Calculated properties

* α-trisilicon tetranitride (space group P31c, no. 159), substitutional yttrium impurity at the silicon site, 6c site at fractional coordinates (0.08, 0.51, 0), growth optimized for forming this defect: r²SCAN with HSE06 band edges formation energy (E_F = E_g/2) 3.07 eV